compound & symmetry & method & net magnetic moment μ [Bohr magnetons per atom] \\
\hline
WNiMg$_{2}$O$_{6}$ & R3 & r²SCAN+U+rVV10 & 0.00 \\